Computed values

compound & functional & work of separation [J/m²] & shortest distance across [Å] & interface dipole [eV] \\
\hline
WS$_2$(0001) on an AlN(11-20) substrate, lattice match 3 & r²SCAN+rVV10 & 0.372 & 2.94 & -0.288 \\